DFT results

In4GaAs3N2 (C2/m)
functional: DFT (r2SCAN)
remark: doubtful: the cell and its end members may not have kept one structure
energy of mixing from In4GaN5 and In4GaAs5 in the I4/m structure: 201.0 meV/atom

In4GaAs4N (I4/m)
functional: DFT (r2SCAN)
remark: doubtful: the cell and its end members may not have kept one structure
energy of mixing from In4GaN5 and In4GaAs5 in the I4/m structure: 102.2 meV/atom